According to r²SCAN+rVV10, amorphous aluminum silicon boron oxynitride (Si/(Al+Si+B) = 0.33, B/(Al+Si+B) = 0.3, N/(N+O) = 0.24) (remark: a learned potential made the glass) has a harmonic heat capacity (100 K) of 0.240 J/(g K), a harmonic heat capacity (150 K) of 0.404 J/(g K), a harmonic heat capacity (200 K) of 0.550 J/(g K), a harmonic heat capacity (250 K) of 0.675 J/(g K), a harmonic heat capacity (300 K) of 0.781 J/(g K) and a harmonic heat capacity (400 K) of 0.940 J/(g K).

At the r²SCAN+rVV10 level, amorphous B0.54Si0.31Ti0.15O1.73 (remark: a learned potential made the glass) shows a harmonic heat capacity (500 K) of 1.04 J/(g K) and a harmonic heat capacity (600 K) of 1.12 J/(g K).

According to r²SCAN+rVV10, amorphous In0.17Si0.22Te0.61 (remark: a learned potential made the glass) has a harmonic heat capacity (100 K) of 0.172 J/(g K), a harmonic heat capacity (150 K) of 0.198 J/(g K), a harmonic heat capacity (200 K) of 0.213 J/(g K), a harmonic heat capacity (250 K) of 0.222 J/(g K), a harmonic heat capacity (300 K) of 0.227 J/(g K) and a harmonic heat capacity (400 K) of 0.233 J/(g K).

At the r²SCAN+rVV10 level, amorphous silicon oxynitride (N/(N+O) = 0.37) (remark: a learned potential made the glass) shows a harmonic heat capacity (100 K) of 0.212 J/(g K), a harmonic heat capacity (150 K) of 0.364 J/(g K), a harmonic heat capacity (200 K) of 0.498 J/(g K), a harmonic heat capacity (250 K) of 0.615 J/(g K), a harmonic heat capacity (300 K) of 0.713 J/(g K) and a harmonic heat capacity (400 K) of 0.864 J/(g K).

According to r²SCAN+rVV10, amorphous Hf0.36La0.26Si0.26Ti0.12O1.87 (remark: a learned potential made the glass) has a harmonic heat capacity (500 K) of 0.434 J/(g K) and a harmonic heat capacity (600 K) of 0.451 J/(g K).

According to r2SCAN meta-GGA, amorphous Fe0.69Ni0.21Zr0.1 (remark: a learned potential made the glass) has a harmonic heat capacity (500 K) of 0.405 J/(g K) and a harmonic heat capacity (600 K) of 0.408 J/(g K).

At the r²SCAN+rVV10 level, amorphous Al0.62P0.25Na0.13O1.62 (remark: a learned potential made the glass) shows a harmonic heat capacity (100 K) of 0.279 J/(g K), a harmonic heat capacity (150 K) of 0.441 J/(g K), a harmonic heat capacity (200 K) of 0.577 J/(g K), a harmonic heat capacity (250 K) of 0.688 J/(g K), a harmonic heat capacity (300 K) of 0.779 J/(g K) and a harmonic heat capacity (400 K) of 0.911 J/(g K).

According to r²SCAN+rVV10, amorphous Ge0.07Si0.09Te0.62Se0.22 (remark: a learned potential made the glass) has a harmonic heat capacity (100 K) of 0.180 J/(g K), a harmonic heat capacity (150 K) of 0.204 J/(g K), a harmonic heat capacity (200 K) of 0.217 J/(g K), a harmonic heat capacity (250 K) of 0.224 J/(g K), a harmonic heat capacity (300 K) of 0.228 J/(g K) and a harmonic heat capacity (400 K) of 0.233 J/(g K).

According to r²SCAN+rVV10, amorphous In0.36Zn0.36Sn0.28O1.46 (remark: a learned potential made the glass) has a harmonic heat capacity (100 K) of 0.181 J/(g K), a harmonic heat capacity (150 K) of 0.260 J/(g K), a harmonic heat capacity (200 K) of 0.321 J/(g K), a harmonic heat capacity (250 K) of 0.366 J/(g K), a harmonic heat capacity (300 K) of 0.397 J/(g K) and a harmonic heat capacity (400 K) of 0.437 J/(g K).

At the r²SCAN+rVV10 level, amorphous Ge0.42Se0.23S0.35 (remark: a learned potential made the glass) shows a harmonic heat capacity (500 K) of 0.404 J/(g K) and a harmonic heat capacity (600 K) of 0.407 J/(g K).

At the r²SCAN+rVV10 level, amorphous Al71Nb29 oxide (remark: a learned potential made the glass) shows a harmonic heat capacity (500 K) of 0.788 J/(g K) and a harmonic heat capacity (600 K) of 0.826 J/(g K).

At the r2SCAN meta-GGA level, amorphous La–Ti (50 at.% La and 50 at.% Ti) (remark: a learned potential made the glass; the alloy has partly unmixed) shows a harmonic heat capacity (100 K) of 0.204 J/(g K), a harmonic heat capacity (150 K) of 0.233 J/(g K), a harmonic heat capacity (200 K) of 0.247 J/(g K), a harmonic heat capacity (250 K) of 0.254 J/(g K), a harmonic heat capacity (300 K) of 0.257 J/(g K) and a harmonic heat capacity (400 K) of 0.262 J/(g K).